First-principles data

HSE06@PBE gives Rb2Sn2O3 (rubidium tin oxide) (space group R-3m) ((0001) biaxial strain, ε = +0.5%) a calculated band gap of 1.9 eV.
GGA-PBEsol gives Li2CuGaAs2 (lithium copper gallium arsenide) (space group R3m) (under 10 GPa) an a-axis length of 3.967 Å, a unit-cell edge length c of 19.43 Å, a mass density of 5.586 g/cc, a mean distance to the closest neighbouring atom of 2.357 Å and a mean Ga-site bond distance (CN = 10) of 2.714 Å.